We ran DFT-PBEsol on CuGdOSe (P4/nmm, #129) (remark: without LO-TO splitting) and found that its highest phonon wavenumber at q = 0 (without LO–TO splitting) is 496 cm⁻¹. We ran SCAN+rVV10 on TiNiSi4 (P4/mmm) (+1.6% biaxial strain in the (100) plane) and found that its near-Fermi-level density of states (DOS, window half-width ≈ 0.2 eV) is 0.345 states/eV per atom, its strain energy per atom is 7.581 meV atom⁻¹ and its direction-averaged in-plane stress σip (positive for tension) is 4.956 GPa. We ran LDA+SOC on Pt8NiPd (P4/m) (-1.6% biaxial strain in the (001) plane) and found that its near-Fermi-level density of states (DOS, window half-width ≈ 0.2 eV) is 1.655 states/eV per atom, its largest local spin magnetic moment μ_spin is 0.355 μB and its maximum on-site orbital magnetic moment (absolute value) is 0.032 μB. We ran DFT-PBEsol on InPOS3 (P1, #1) and found that its bulk modulus B is 20 GPa. We ran DFT-PBEsol on Mg2PbSiBi4 (I-4, #82) and found that its lowest zone-centre optic mode frequency (negative when imaginary) is 11.47 cm⁻¹. We ran WC on InNiGe (F-43m, #216) and found that its calculated bandgap energy is 0.00 eV. We ran DFT-HSE06 on Al2PSb (C2/m) (on the lattice of Ga2PSb) and found that its calculated bandgap energy is 0.00 eV. We ran DFT-r2SCAN on ordered Mg0.25Cd0.75S (P3m1, #156) (-1.5% uniaxial strain along [0001]) (remark: without LO-TO splitting) and found that its highest phonon wavenumber at q = 0 (without LO–TO splitting) is 363 cm⁻¹. We ran DFT-HSE06 on BAl2N3 (Cmc2_1, #36) and found that its calculated Eg^dir is 6.205 eV. When AlAgSeTe (Cc, #9) is calculated with DFT-r2SCAN, the harmonic mean of the directional hole effective masses is 0.360 m_e and the highest zone-center phonon frequency of the computed cell is 349.4 cm⁻¹. When Ag3Cd2 (Immm, #71) (-4.5% uniaxial strain along [001], other dimensions held) is calculated with AM05, the calculated bandgap energy is 0.00 eV. When ZnAu2SiS4 (Pmn2_1, #31) (-1.2% biaxial strain in the (001) plane) is calculated with DFT-r2SCAN, the average volume per atom is 20.8 Å^3/atom. We ran DFT-r2SCAN on chalcopyrite ZnSiAs2 (I-42d) and found that its ρ is 4.706 g/cm^3, its mean NN distance is 2.387 Å, its unit-cell edge length a is 5.606 Å, its unit-cell parameter c is 10.93 Å and its mean separation ⟨d⟩ between arsenic and its 4 closest neighbors is 2.408 Å. In the lab, it shows a density of 4.7 g/cm³ (chalcopyrite) and a = 5.606, c = 10.886 Å (chalcopyrite, 298 K). When SnZr2 (Cmmm, #65) is calculated with DFT-r2SCAN, the average volume per atom is 22.3 Å^3/atom. We ran rVV10 on MoV2Te6 (C2/m, #12) (-1.5% uniaxial strain along [010]) (remark: without LO-TO splitting) and found that its highest phonon wavenumber at q = 0 (without LO–TO splitting) is 302 cm⁻¹. When Ni2Pd2GeSi (P4mm, #99) is calculated with DFT-PBEsol, the bulk modulus B is 196 GPa. We ran DFT-PBEsol on YZrIn (P63/mmc) and found that its near-Fermi-level density of states (DOS, window half-width ≈ 0.2 eV) is 1.418 states/eV per atom, its shear modulus (VRH average) is 35.34 GPa, its VRH Young's modulus is 92.32 GPa, its elastic stiffness constant C11 is 124.6 GPa, its elastic stiffness constant C12 is 76.26 GPa and its elastic stiffness constant C13 is 36.84 GPa. When AlCuNiZr (F-43m, #216) is calculated with DFT-r2SCAN, the near-Fermi-level density of states (DOS, window half-width ≈ 0.2 eV) is 0.415 states/eV per atom, the Fermi velocity averaged over the Fermi surface is 3.906 10⁵ m/s, the shear modulus (VRH average) is 52.84 GPa, the VRH Young's modulus is 142.2 GPa, the elastic stiffness constant C11 is 209.3 GPa and the elastic stiffness constant C12 is 124.8 GPa. We ran PET-MAD-S 1.6+D3(BJ) (machine-learned potential) on ordered Al2Se0.5S2.5 (Cm, #8) and found that its average volume per atom is 20.1 Å^3/atom. We ran DFT-r2SCAN on MnTiBa2O6 (Fm-3m, #225) (remark: not the ground state) and found that its ρ is 6.409 g/cm^3, its mean NN distance is 2.120 Å, its unit-cell edge length a is 7.887 Å and its avg. NN distance at the Ti site (6 neighbors) is 1.998 Å. We ran PET-OMat-S (machine-learned potential) on MnTi3Co4 (Im-3m, #229) and found that its shear modulus (VRH average) is 74.29 GPa, its VRH Young's modulus is 191.4 GPa, its elastic stiffness constant C11 is 236.8 GPa, its elastic stiffness constant C12 is 107.2 GPa, its elastic stiffness constant C44 is 81.39 GPa and its isotropic Poisson ratio (VRH) is 0.288. When In4P2AsSb (P3m1) is calculated with DFT-PBEsol, the shear modulus (VRH average) is 24.81 GPa, the VRH Young's modulus is 64.77 GPa, the elastic stiffness constant C11 is 89.94 GPa, the elastic stiffness constant C12 is 42.55 GPa, the elastic stiffness constant C13 is 31.28 GPa and the elastic stiffness constant C33 is 109.7 GPa. We ran DFT-PBEsol on Pd4Nb (I4/m, #87) (-0.5% biaxial strain in the (001) plane) and found that its near-Fermi-level density of states (DOS, window half-width ≈ 0.2 eV) is 0.791 states/eV per atom, its strain energy per atom is 0.553 meV atom⁻¹ and its direction-averaged in-plane stress σip (positive for tension) is -1.115 GPa. When Zn2HgCd3S6 (P3m1, #156) is calculated with DFT-PBEsol, the lowest zone-centre optic mode frequency (negative when imaginary) is 23.35 cm⁻¹. We ran DFT (LDA) on In2GaAsBi2 (I-4m2, #119) (on the lattice of In2GaAsSb2) and found that its lowest zone-centre optic mode frequency (negative when imaginary) is 21.08 cm⁻¹. We ran LAK on MgCaNa2As2 (P-4m2, #115) and found that its average volume per atom is 26.3 Å^3/atom. When In3As2Sb (Cmc21) is calculated with DFT-r2SCAN, the ρ is 5.562 g/cm^3, the mean NN distance is 2.676 Å, the unit-cell edge length a is 4.418 Å, the unit-cell parameter b is 22.94 Å, the unit-cell parameter c is 7.258 Å and the avg. NN distance at the In site (4 neighbors) is 2.712 Å. We ran DFT-r2SCAN on 10H-SiC (P3m1) (at 4 GPa) and found that its unit-cell edge length a is 3.061 Å, its unit-cell parameter c is 25.04 Å, its ρ is 3.277 g/cm^3, its mean NN distance is 1.874 Å, its distance from silicon to the closest atom in its first coordination shell is 1.873 Å and its longest Si–neighbour distance in the first coordination sphere is 1.883 Å. Experimentally, SiC (10H, P3m1) at ambient pressure has a = 3.08, c = 25.18 Å. Experimentally, SiC (4H, P63mc) at ambient pressure has a density of 3.21 g/cm³. We ran PET-OMat-S (machine-learned potential) on LaAg5Ba2Se5S (Cm, #8) (+1% biaxial strain in the (010) plane) and found that its strain energy per atom is 1.227 meV atom⁻¹ and its direction-averaged in-plane stress σip (positive for tension) is 0.729 GPa. When ordered Ge0.75Si0.25 (Pmma, #51) is calculated with DFT (LDA) (remark: without LO-TO splitting), the highest phonon wavenumber at q = 0 (without LO–TO splitting) is 405 cm⁻¹. We ran DFT-r2SCAN on AlB2-type TiB2 (+1.2% biaxial strain in the (10-10) plane) and found that its unit-cell parameter c is 3.260 Å, its ρ is 4.426 g/cm^3, its mean NN distance is 1.957 Å, its distance from boron to the closest atom in its first coordination shell is 1.744 Å, its longest B–neighbour distance in the first coordination sphere is 1.760 Å and its strain perpendicular to the (10-10) plane is -0.287 %. Experimentally, unstrained TiB2 (P6/mmm) has a = 3.028, c = 3.228 Å and a density of 4.5 g/cm³ (pore-free). We ran r2SCAN+rVV10 on BaPdSb (P-6m2) and found that its E_f is -1.02 eV/atom.